Computed values

monoclinic HfO2 [P21/c], C on O's site next to interstitial H, on the O site with 3 Hf neighbours at a mean 2.08 Å, net spin 0 μB at charge +3 and 1 μB at charge +2, in a metastable form at charge +2 by DD-r2SCAN (remark: it has rearranged away from the named sites; one charge is never the lowest (negative U)) -> mass-weighted atomic displacement between the relaxed +3 and +2 charge states 3.53 amu^½ Å, ΔR_max between charge states +3 and +2 0.28 Å
alpha-quartz SiO2 [P3221], Fe on Si's site, net spin 5 μB at charge -1 and 4 μB at charge -2 by DD-r2SCAN -> mass-weighted atomic displacement between the relaxed -1 and -2 charge states 2.35 amu^½ Å, ΔR_max between charge states -1 and -2 0.20 Å
monoclinic ZrO2 [P21/c], Os on Zr's site, net spin 2 μB at charge 0 and 1 μB at charge -1 by DD-r2SCAN -> mass-weighted atomic displacement between the relaxed 0 and -1 charge states 1.51 amu^½ Å, ΔR_max between charge states 0 and -1 0.15 Å
sapphire (aluminum oxide), Al-site vacancy (V_{Al}), μ_tot(q = -2) = 1 μB, μ_tot(q = -3) = 0 μB by HISS -> mass-weighted atomic displacement between the relaxed -2 and -3 charge states 1.61 amu^½ Å, ΔR_max between charge states -2 and -3 0.19 Å
InGaZnO4 [P2/m], Se on O's site, with its cations ordered, on the O site with 1 Ga + 3 In neighbours at a mean 2.15 Å, net spin 0 μB at charge +4 and 1 μB at charge +3 by DD-r2SCAN (remark: it has rearranged away from the named sites; one charge is never the lowest (negative U); an unsure charge correction) -> mass-weighted atomic displacement between the relaxed +4 and +3 charge states 4.76 amu^½ Å, ΔR_max between charge states +4 and +3 0.35 Å
4H-SiC [P63mc], Cd on Si's site, on the hexagonal site of Si, net spin 1 μB at charge -1 and 0 μB at charge -2 by DD-r2SCAN -> mass-weighted atomic displacement between the relaxed -1 and -2 charge states 0.78 amu^½ Å, ΔR_max between charge states -1 and -2 0.06 Å
β-Si3N4 [P63/m], Re on Si's site, net spin 0 μB at charge -3 and 1 μB at charge -4 by DFT (r2SCAN) (remark: one charge is never the lowest (negative U); an unsure charge correction) -> mass-weighted atomic displacement between the relaxed -3 and -4 charge states 3.08 amu^½ Å, ΔR_max between charge states -3 and -4 0.43 Å
O_i close to the Si(001)–Si4O5N2 boundary, 5.0 Å into the amorphous Si4O5N2 from interface 2, bonded to 1 N + 1 Si at charge 0, bonded to 2 Si at charge -2 by hybrid DFT (HSE06) (remark: one site in one model; a metastable level; not converged with the cell's size; its depth differs with its charge; this method missed its lab check; includes rebonding) -> ΔQ between the relaxed geometries of charge states 0 and -1 16.2 amu^½ Å
hexagonal gallium nitride, N antisite on the Ga site (N_{Ga}), N↑ − N↓ equivalent to 0 μB at q = 0 and 1 μB at q = -1, higher-lying local minimum at q = 0 by hybrid DFT (HSE06) -> mass-weighted atomic displacement between the relaxed 0 and -1 charge states 2.90 amu^½ Å, ΔR_max between charge states 0 and -1 0.45 Å
A-lanthana, H interstitial (H_{i}), μ_tot(q = +1) = 0 μB, μ_tot(q = 0) = 1 μB by hybrid DFT (HSE06) (remark: one charge is never the lowest (negative U)) -> mass-weighted atomic displacement between the relaxed +1 and 0 charge states 3.01 amu^½ Å, ΔR_max between charge states +1 and 0 0.13 Å
cubic yttria [No. 206], O-site vacancy (V_{O}), μ_tot(q = 0) = 0 μB, μ_tot(q = -1) = 1 μB by hybrid DFT (HSE06) -> mass-weighted atomic displacement between the relaxed 0 and -1 charge states 1.97 amu^½ Å, ΔR_max between charge states 0 and -1 0.10 Å
O vacancy near the interface of SiO2 on the polar faces of GaN, 5.8 Å deep in a-SiO2 on Ga-face GaN (0001), interface 1, 2 Si neighbours by hybrid DFT (HSE06) (remark: one site in one model; a metastable level; includes a wider rearrangement of the stack; not converged with the cell's size; this method missed its lab check; includes rebonding) -> ΔQ between the relaxed geometries of charge states +1 and 0 24.9 amu^½ Å